(0001)-oriented β-Si₃N₄ with 6.0 NH₂ and 6.0 NH surface species per nm², band of the scissor of NH2 bonded to Hf (2 modes per cell) at the reacting site after the step N-Hf(NH2)(NMe2)2* + NH3 → N-Hf(NH2)2(NMe2)* + HNMe2 (earlier: Hf(NMe2)4 binds at N-H and loses NMe2 as HNMe2, then NH3 replaces the grafted group's NMe2 with NH2, releasing HNMe2), A_cell = 1.5 nm² by PBEsol (remark: such values missed their lab check in r2SCAN+rVV10; another conformer than in r2SCAN+rVV10; the product may have lower forms) => intensity-weighted ⟨ν̃_harm⟩ 1467 cm^-1
hydroxylated monoclinic HfO2(-111), with 2.3 terminal OH and 2.3 bridging OH per nm², band of the Al-O stretch of OH bonded to Al and Hf (mixed with the rock of CH2 bonded to Al and C; one mode per cell) at the reacting site after the step O-H* + AlEt3 → O-AlEt2* + C2H6, 1.3 nm² cell by PBEsol (remark: such values missed their lab check in r2SCAN+rVV10; the product may have lower forms) => harmonic vibrational frequency 599 cm^-1
clean W(110) surface, band of the in-plane vibration of H bonded to three W (mixed with the up-and-down vibration of H bonded to three W; the higher in wavenumber of 2 such; one mode per cell) at the reacting site after the step aniline → NHPh* + H* (aniline dissociates at a bond to H), A_cell = 1.1 nm² by PBEsol (remark: such values missed their lab check in r2SCAN+rVV10; the product may have lower forms) => harmonic vibrational frequency 880 cm^-1
quartz-type germanium(IV) oxide, complex of a Ge monovacancy and a H interstitial (V(Ge)–Hᵢ), charge 0, C1 symmetry, local vibrational mode: the 2nd highest of 4, mostly of atoms other than the defect's H and O, in a phonon gap by r²SCAN (remark: its lab check passed, but had no case like this) => harmonic frequency 762 cm^-1, ω_harm (¹⁶O→¹⁸O, one O at 0.97 Å from defect H) 728 cm^-1
bare Ir(111), band of the bend of CH bonded to two C, Ir and Pt (mixed with the C-C stretch of CH bonded to two C and Pt; wag of CH2 bonded to C and Ir; the 4th highest in wavenumber of 5 such; one mode per cell) at the reacting site after the step Pt(MeCp)Me3 → C9H15Pt* + H* (Pt(MeCp)Me3 dissociates at a C-H bond of the ring's methyl), 1.0 nm² cell by PBEsol (remark: such values missed their lab check in r2SCAN+rVV10; the product may have lower forms) => harmonic vibrational frequency 987 cm^-1
bare monoclinic WO3(001), band of the W-O stretch of O bonded to Mo and W (mixed with the Mo-O stretch of O bonded to Mo and W; Mo-Cl stretch of Cl bonded to Mo; one mode per cell) at the reacting site after the step MoO2Cl2 → MoO2Cl* + Cl*, 1.1 nm² cell by rev-vdW-DF2 (remark: such values missed their lab check in r2SCAN+rVV10; the product may have lower forms; less sure, as it couples to atoms that were held) => harmonic vibrational frequency 435 cm^-1
rhombohedral lanthanum aluminium oxide, complex of N incorporated on the O sublattice and an Al monovacancy (N(O)–V(Al)), charge +2, C1 symmetry, local vibrational mode: the highest of 3 found about its light atoms by HSE06 at r2SCAN's lattice (remark: its lab check passed, but had no case like this) => harmonic frequency 1393 cm^-1
zinc-blende GaP in F-43m, interstitial P, charge 0, Cs symmetry, local vibrational mode: the 3rd highest of 3 found about its light atoms, mostly of atoms other than the defect's P, in a phonon gap by RPBE at r2SCAN's lattice (remark: its lab check passed, but had no case like this) => ω_harm (64-site cell, 1 k-point) 289 cm^-1